Be2B2O5 in P2_1 | r2SCANh | formation energy per atom -2.76 eV atom⁻¹
LiTl2CoF6 in Fm-3m | r²SCAN | crystallographic density Dx 7.12 g/cm3 | formation energy ΔEcp relative to the most competing phases 12 meV/atom | cohesive energy of the solid 3.86 eV atom⁻¹
Re5Al3 in P4/mmm, (103) surface | r²SCAN | WF 4.68 eV
beta-GaN, temperature: 300 | Boltzmann equation in r2SCAN | isotropic average of the lattice thermal conductivity at 300 K at the r2SCAN level 224.1 W m-1 K-1 | smallest eigenvalue of the κL tensor at 300 K (r2SCAN-BTE) 224.07 W m-1 K-1 | r2SCAN Boltzmann-transport lattice thermal conductivity anisotropy (highest/lowest direction) at 300 K 1.00 | average relative linewidth ⟨Γ/ω⟩ at 300 K from the r2SCAN phonon Boltzmann equation 0.16 % | off-diagonal fraction κOD/κL at 300 K (BTE, r2SCAN) 0.55 %; vs observed: GaN (hexagonal, P63mc): thermal conductivity = 210 W/(m K)
MnBe in Pm-3m | GGA-PBEsol | largest atom-resolved magnetic moment 2.25 Bohr magnetons | saturation magnetization 1.44 T | absolute value of the spin polarization at EF 47 % | energy gain of the FM state over the most stable alternative spin configuration 99 meV per magnetic atom
SrMg30NiO32 in P4/mmm | r2SCAN+U | formation energy per atom -2.95 eV atom⁻¹
Pt3In2Sb in Cmcm | r2SCAN, intrinsic part, bands filled at 300 K | spin Hall conductivity σSH from the r2SCAN meta-GGA 382 ħ/e S/cm | collinear spin Hall conductivity from r2SCAN with spins parallel to the spin current 340 ħ/e S/cm
HfSiTe in P4/nmm | r²SCAN | bulk modulus 42 GPa